First-principles data

At the r2SCAN meta-GGA level, ZrB2 (P6/mmm) (AlB2-type structure, in tension along [10-10], other stresses relaxed) shows a lateral strain normal to both the tensile axis and [-12-10] at 1% elongation of -0.3 %, a lateral strain normal to both the tensile axis and [-12-10] at 2.5% elongation of -0.6 %, a lateral strain normal to both the tensile axis and [-12-10] at 5% elongation of -1.2 %, a lateral strain normal to both the tensile axis and [-12-10] at 7.5% elongation of -1.9 %, a lateral strain normal to both the tensile axis and [-12-10] at 8.8% elongation of -2.4 % and a lateral strain normal to both the tensile axis and [-12-10] at 10% elongation of -2.8 %.

At the LAK on r²SCAN geometries level, an O atom (bonded to 4 Zn; 3.23 Å from the defect) at an O vacancy (charge +2; the missing O was bonded to 2 In and 2 Zn; nearest metals Zn at 2.1 Å, In at 2.2 Å, In at 2.6 Å, Zn at 2.8 Å and Zn at 3.1 Å) in amorphous In-Ga-Zn-O (In:Ga:Zn = 5:1:6) (remark: such values missed their lab check; a learned potential made the glass; the sign means little, as η is near 1) shows a ¹⁷O NMR quadrupolar coupling parameter C_Q of -3.06 MHz.

At the RPBE//rev-vdW-DF2 level, Mo(PF₂)(PF₃)₃* → Mo(PF₂)(PF₃)₂* + PF₃* on Mo(110) (remark: no saddle, as the path falls straight to the products) shows an E_max(proposed path) − E(adsorbed reactant) of 0.22 eV.

At the HSE06 ΔSCF on r²SCAN+rVV10 geometries level, an O atom (in C4H13N2O3Si; bonded to 2 O) of the adsorbed product of the step O-SiH(NMe2)2* + O3 → O-Si(NMe2)2(OOOH)* (earlier: SiH(NMe2)3 binds at O-H and loses NMe2 as HNMe2) on silanol-terminated SiO₂ (α-cristobalite, (101) face) with 4.9 single ≡Si–OH sites per nm² (surface coverage 0.61 nm⁻²) (remark: not checked against measurements; the product may have lower forms; less sure, as electrons probably drifted into a level that the hole pulls down) shows an O 1s XPS binding-energy shift relative to O bonded to 2 O in O₃ gas of -6.57 eV.

At the harmonic transition-state theory on r²SCAN+rVV10//rev-vdW-DF2 level, SiCl₂F₂* → SiCl₂F* + F* on Ru/Si-terminated RuSi(110) (CsCl-type) with 12.3 F per nm² already adsorbed (lateral cell area: 0.97 nm²) (remark: the same calculation in rev-vdW-DF2 missed its lab check on clean surfaces' barriers; the surface itself rearranges; the layer rearranges into a lower form than its reference; the layer has a lower arrangement that the search missed; counts from the reactant's rearranged layer; may include a further rebuilding of the surface; only an estimate, as no saddle converged) shows a log10 of the forward rate coefficient in s⁻¹ at 200 °C of -12.3, a log10 of the forward rate coefficient in s⁻¹ at 300 °C of -8.3 and a log10 of the forward rate coefficient in s⁻¹ at 400 °C of -5.4.

At the DD-r²SCAN level, P on Te's site next to a vacancy of Zn in ZnTe (F-43m) (in its lowest form at each charge) (remark: the pair may not be bound; not checked against measurements) shows a V_rel (q = -3, EF = VBM) of -29.8 Å3, a relaxation volume in charge state -3 with the Fermi level at the conduction band minimum of -80.4 Å3, a ∂E^f/∂ε_biax, (001) plane, tensile ε > 0, q = -3, EF = VBM of 86 meV/%, a rate of change of the formation energy with uniaxial-stress tensile strain along [110], q = -3, Fermi energy at the valence band edge, lowest value over orientations of 39 meV/% and a maximum strain derivative of the defect formation energy over orientations, uniaxial tension along [110], charge state -3, Fermi level at the VBM of 46 meV/%.

According to r²SCAN+rVV10, wurtzite GaN alloyed with Gd at 33.3% of the cation sites ((0001) film, biaxial strain ε = -2%, one Ga₃₂Gd₁₆N₄₈ quasirandom cell, lowest-lying unconstrained +P to −P path found, 48 f.u.) (remark: 4f levels left out) has a transition-state cell volume normalized per cation site of 27.21 Å3, a ratio of lattice constants c/a at the transition state of 1.692 and a computed bandgap (at the transition state) of 2.18 eV.

According to PBE0-D3(BJ)//ωB97X-D3(BJ), the gas-phase dissociative ionization e⁻ + HfCl(NMe2)3 → HfCl(NMe2)2 + NMe2⁺ (rearranged) + 2 e⁻ (remark: not checked against measurements) has a thermochemical threshold at 0 K of 9.93 eV.

At the transition-state theory on rev-vdW-DF2//r²SCAN+rVV10 level, the reaction N-H* + InCl3 → N-InCl2* + HCl (first ligand exchange) on (0001)-oriented beta-Si₃N₄ with surface concentrations of 6.0 NH₂/nm2 and 6.0 NH/nm2 (lateral cell size 1.50 nm²) (remark: r2SCAN+rVV10 missed its lab check on barriers; the products lie above the transition state) shows a base-10 logarithm of the forward reaction rate constant (s⁻¹) from the adsorbed complex at 100 °C of 2.4, a base-10 logarithm of the forward reaction rate constant (s⁻¹) from the adsorbed complex at 200 °C of 4.4, a base-10 logarithm of the forward reaction rate constant (s⁻¹) from the adsorbed complex at 300 °C of 5.7 and a base-10 logarithm of the forward reaction rate constant (s⁻¹) from the adsorbed complex at 400 °C of 6.6.

According to r²SCAN+rVV10, a shorted PbZr₀.₅Ti₀.₅O₃-based FeCAP (P4mm phase, (001) orientation) with Pd(001) electrodes (17 cation layers thick, (Zr,Ti)O₂-terminated, ordered alloy, fcc Pd electrodes strained to the film, abrupt single-domain model) (remark: not checked against measurements) has a minimum principal strain of the electrode matched to the film (tensile positive) of 2.3 % and a higher principal misfit strain in the electrode fitted to the film (+ tensile, − compressive) of 2.3 %.

At the DD-PBE0 on HSE06 geometries level, a fluorine–fluorine defect pair (F_O–F_O) in α-quartz germanium dioxide (P3₁21) (charge -1, spin 1/2, about C1 symmetry, nucleus: O with 2 Ge at 1.72 to 1.82 Å, 1.82 Å from the atom with the most spin, the higher in isotropic coupling's size of 2 such) (remark: this charge is never the stable one) shows a ¹⁷O isotropic hyperfine coupling constant of -112 MHz, an anisotropic part b of the ¹⁷O hyperfine interaction (A∥ = a_iso + 2b) of -7.20 MHz, a nuclear quadrupole coupling constant of ¹⁷O of -7.62 MHz and a spin-up minus spin-down electron count in the atom's Voronoi cell of 0.055 electrons.

According to PBEsol ΔSCF on r²SCAN geometries, a lutetium–tungsten defect pair (Lu_Hf–W_Hf) in baddeleyite-type hafnium oxide (charge +1, atom: Lu with 7 O at 2.13 to 2.35 Å, part of the defect) (remark: such values missed their lab check, which had only other elements) has a ΔEB(Lu 4d) relative to Lu_Hf (q = -1) of 0.56 eV.